Simulation summary

formula  symmetry  system  method  remark  result
near-interface V_O–F complex for a-Al$_{2}$O$_{3}$ on SnO(001)  -  SnO side of interface 1, d = 2.7 Å  HSE06+D3(BJ)  one site in one model; its depth differs with its charge  total spin magnetic moment (q = 0) 1 Bohr magnetons; distance from the F atom to its nearest bonded neighbor, Sn, in the 0 charge state 2.203 Å; intrinsic atomic orbital charge, F atom, q = 0 -0.58 e; largest Hirshfeld atomic magnetic moment, on Sn, in charge state 0 0.25 Bohr magnetons
cleavage of SiI$_{3}$N(C(CH$_{3}$)(NCH(CH$_{3}$)$_{2}$))(CH(CH$_{3}$)$_{2}$)* into N,N'-diisopropylacetamidinate (iPr-amd*) and SiI$_{3}$* on Ni/Si-terminated NiSi(010) in the b < a < c setting  -  iPr-amd: N,N'-diisopropylacetamidinate  harmonic transition-state theory on rev-vdW-DF2  this method missed its lab check on barriers; the surface itself rearranges; a lower, chelated state may have been missed; a lower path, on which other bonds change too, may exist; only an estimate, as no saddle converged; further bonds break past the saddle  log10 k$_{f}$(200 °C) in s⁻¹ 6.2; log10 k$_{f}$(300 °C) in s⁻¹ 7.2; log10 k$_{f}$(400 °C) in s⁻¹ 7.9
hydroxylated monoclinic ZrO2(-111), with 2.3 terminal OH, 2.3 bridging OH and 2.3 H2O per nm²  -  reaction O-H* + Ta(NMe2)5 → O-Ta(NMe2)4* + HNMe2 (first ligand exchange), 1.33 nm² cell  HSE06-D3(BJ)//r2SCAN+rVV10  not checked against measurements  adsorption energy before reaction (negative if bound) -1.15 eV; net reaction energy including product desorption, from separated reactants to separated products -0.92 eV; overall reaction energy at the best site found, separated reactants to separated products -1.81 eV; energy of reaction from isolated reactants to adsorbed products, before any product desorbs -1.50 eV; energy needed to release the adsorbed product into the gas phase 0.58 eV
amorphous Al2SiO5  -  reaction Al-O + NH3 → Al-NH2 + H-O of one molecule with one Al-O bond, lowest found in a search over such bonds  rev-vdW-DF2 on r2SCAN+rVV10 geometries  the same calculation in r2SCAN+rVV10 missed its lab check on reaction energies; a learned potential made the glass; the search is unsure in glasses with a metal; the attacked bond doesn't fully break  reaction energy ΔE referenced to the isolated molecule and the bare glass, negative if favorable -1.05 eV
HfSiO4  I41/amd  Mn on Hf's site, charge +2, spin 5/2, about Cs symmetry, nucleus: O with 1 Si at 1.66 Å, 1 Mn at 1.85 Å and 1 Hf at 2.21 Å, 1.85 Å from the atom with the most spin  PBEsol on HSE06 geometries  the sign means little, as η is near 1  e²qQ/h for ¹⁷O 4.91 MHz
otherwise H-covered diamond(001)-2×1  -  reaction H(g) + CH3* → CH4(g) (abstraction by a radical) at a surface C atom, a neighbouring C bears H, 1.01 nm² cell  RPBE//r2SCAN+rVV10  not checked against measurements  adsorption energy before reaction (negative if bound) 0.04 eV; net reaction energy including product desorption, from separated reactants to separated products -1.35 eV; energy of reaction from isolated reactants to adsorbed products, before any product desorbs -1.29 eV; energy needed to release the adsorbed product into the gas phase -0.06 eV
dissociation of adsorbed Si$_{2}$Cl$_{6}$ into adsorbed SiCl$_{2}$SiCl$_{3}$ and Cl on the I-covered, Si-terminated Mo$_{3}$Si(110) surface (5.2 I nm⁻²)  -  A = 1.35 nm²  r2SCAN+rVV10//rev-vdW-DF2  the same calculation in rev-vdW-DF2 missed its lab check on clean surfaces' barriers; a lower path may have been missed; only an estimate, as no saddle converged  activation energy from the adsorbed reactant 1.18 eV; transition-state energy referenced to the vapor-phase reactant 0.52 eV
the second intermediate in the aqueous cleavage of the Ge-Ge bond of GeH(GeH3)(OH)-GeH3 (a cluster model of germanium) by HF with H3O⁺  -  3 further explicit waters, etchant at 1 mol/L, its parts already together, associative path; at this point: with the bond broken and a new group on the center  B3LYP-D4/C-PCM  -  germanium–germanium separation along the bond to the leaving group 4.177 Å; d(Ge–F) of the new bond 1.825 Å; angle of the new bond relative to the bond to the leaving group 87 degrees
hexagonal La$_{2}$O$_{3}$(0001) hydroxylated to 10.0 OH groups/nm²  -  Ta atom (in C6H19N3OTa; bonded to 3 N and O, and to 2 O of the surface) of the adsorbed product of the step O-Ta(NMe2)4* + H2O → O-Ta(NMe2)3(OH)* + HNMe2 (earlier: Ta(NMe2)5 binds at O-H and loses NMe2 as HNMe2), θ = 0.83 nm⁻²  r2SCAN on r2SCAN+rVV10 geometries  one of several forms of this termination; the surface is metastable, as it has a lower form; the product may have lower forms  net Bader charge of the tantalum atom in the ground state 2.77 e
Sc segregated to a substitutional site at the Σ5 (310)[001] STGB in fcc Cu  -  GB coverage: 1 Sc/(0.20 nm²), loading: tension along the GB normal, T: 0 K, lateral lattice: fixed, bicrystal: 40 sites, min. width: 3.6 Å, GB spacing: 12 Å  RPBE  not checked against measurements; usually a few % past an instability  theoretical strength σ$_{th}$ (maximum normal stress in tension) 14.9 GPa
cubic Y$_{2}$O$_{3}$  Ia-3, No. 206  substitutional Mn impurity at the Y site, on Y bonded to 6 O at 2.28 Å on average, magnetization 4 μB per cell at charge 0 and 5 μB per cell at charge -1  DD-r2SCAN  such barriers missed their lab check, and real ones can be far lower  height of the crossing point above the initial-state minimum in the configuration coordinate diagram, electron capture at q = 0 0.42 eV; Marcus barrier for electron capture in charge state 0 0.45 eV
In-Ga-Zn oxide (amorphous, 2:1:3 metal atomic ratio)  -  Zn atom (bonded to 4 O; 3.66 Å from the defect) at an O vacancy with two H 3.6 and 3.9 Å away (charge +2; as one H on metal and a hydroxyl; the missing O was bonded to 1 In and 3 Zn; the metals nearest to the vacant site are Zn at 1.7 Å, Zn at 2.2 Å, Zn at 2.2 Å, In at 2.5 Å and Zn at 3.0 Å)  HSE06 on r2SCAN geometries  such values missed their lab check; a learned potential made the glass  electric quadrupole interaction constant C_Q(⁶⁷Zn) 29.8 MHz